DFT results

trigonal SrTa2O6 (strontium metatantalate) (P-31m, No. 162), (11-20) face, 10.6 Å film by r²SCAN → ionization potential 7.96 eV
rhombohedral ordered MgIn1.5Ga0.5O4 (R-3m, No. 166), neutral point defect v_Ga, 56-atom cell by DSH (remark: doubtful) → theoretical widest gap near the Fermi level 1.946 eV, theoretical gap between filled and empty levels 1.946 eV
trigonal zirconium titanium nitride ZrTi2N3 (P-3m1, No. 164) by AM05 → density of states within about 0.4 eV of the Fermi level 0.379 states/eV per atom
ilmenite-type ZnTiO3 (R-3), Mo substituting for Ti, 1 in 8 by r²SCAN (remark: doubtful: the run may have ended in a false, metastable or unconverged electronic or spin state) → largest spin moment on one atom 1.141 μB